Simulation summary

Crystal & System & Theory & Remark & Energy relative to the bulk rutile (P42/mnm) phase and free HF at 0 K [meV per cation] & Energy of the crystal that it was cut from relative to the bulk rutile (P42/mnm) phase [meV per cation] \\
\hline
4-cation-layer unsupported (101) slab of anatase TiO$_2$ (space group I41/amd) & 2×1 cell, with 4 HF taken up on each face per 39 Å² cell & r2SCAN on r2SCAN+rVV10 geometries & not checked against measurements; these methods wrongly put other TiO2 phases below rutile & -368.8 & -42.5 \\